Computed values

Formula & Symmetry & Case & Method & Result \\
\hline
BAlNP & Pmc2$_{1}$ & - & PBE & Voigt–Reuss–Hill shear modulus 90.23 GPa; polycrystalline Young's modulus (Hill) 227.5 GPa; Hill-averaged Poisson ratio 0.261; longitudinal sound velocity v$_{l}$ (polycrystalline) 9.757 km/s; aggregate shear-wave velocity V$_{S}$ 5.553 km/s \\
CuPt-ordered In$_{2}$PAs & - & ε_[0001] = +1%, uniaxial & GFN1-xTB (tight binding) & lowest zone-center optical phonon frequency (negative if imaginary) 30.45 cm⁻¹ \\